Simulation summary

With DFT-PBEsol, we obtain for Y2ZrAs3 in I4/mmm a density of states within about 0.2 eV of the Fermi level of 0.286 states/eV per atom, a shear modulus (Hill average) of 61.64 GPa, a Young's modulus (Hill average) of 152.6 GPa, an elastic constant C11 of 172.9 GPa, an elastic constant C12 of 91.08 GPa and an elastic constant C13 of 24.95 GPa. With LMBJ, we obtain for neutral interstitial oxygen in Sc2C3N6 in C2/m (33-atom supercell) a theoretical widest gap near the Fermi level of 2.858 eV and a theoretical gap between filled and empty levels of 2.858 eV. Calculations on MoZrPdSe6 in Cm with DFT-HSE06 yield a density of states within about 0.4 eV of the Fermi level of 0.167 states/eV per atom. Calculations on ordered InP0.5Sb0.5 in P3m1 with rev-vdW-DF2 yield a density of states within about 0.4 eV of the Fermi level of 0.081 states/eV per atom. Calculations on a neutral vacancy on the scandium sublattice in PbScBa2O6 in Fm-3m (40-atom supercell) with DFT-PBEsol (remark: doubtful: the average over energy may be far from the value at the Fermi level itself, and can even change the other way) yield a density of states within about 0.4 eV of the Fermi level of 0.907 states/eV per atom. Calculations on GaNiPdTi in F-43m with vdW-DF-cx (remark: doubtful: it includes the strain energy of another functional's geometry) yield an energy of formation of -0.6 eV per atom. Calculations on Sr2Pd4GeBi3 in P-4m2 with DFT-r2SCAN yield a density of states within about 0.4 eV of the Fermi level of 0.476 states/eV per atom. Calculations on Ta2Nb2CrN5 in I4mm with DFT-PBEsol (remark: not the ground state) yield an elastic constant C13 of 168.0 GPa, an elastic constant C33 of 576.7 GPa, an elastic constant C44 of 100.6 GPa, a largest spin moment on one atom of 2.327 μB, a Poisson's ratio (Hill average) of 0.299 and a longitudinal speed of sound in a polycrystal of 6.967 km/s. Calculations on a neutral vacancy on the oxygen sublattice (site 2 of 8) in TiHfSi2O8 in Cm (36-atom supercell) with DFT-PBEsol (remark: doubtful: the cell isn't fully relaxed) yield a net spin moment of the cell of 0.000 μB and a largest spin moment on one atom of 0.257 μB. Calculations on V2WO6 in P4_2/mnm with DFT-r2SCAN yield a lattice constant a of 4.621 Å, a lattice constant c of 8.867 Å, a density of 6.696 g/cm³, a mean distance to the nearest neighbour of 1.936 Å and a shortest distance between two atoms of 1.928 Å. When V2WO6 (P42/mnm) is measured, a = 4.621, c = 8.886 Å (trirutile) and the density is 6560 kg/m³, or 6.56 g/cm³. With PBEsol+D3, we obtain for an antimony dopant on an arsenic site in Ga4N2PAs in Amm2 (substitution level 1/6) a theoretical gap between filled and empty levels of 0.000 eV. Calculations on a niobium dopant on a vanadium site in A15 CoV3 (substitution level 1/24) with r2SCAN+rVV10 yield a density of states within about 0.4 eV of the Fermi level of 0.934 states/eV per atom.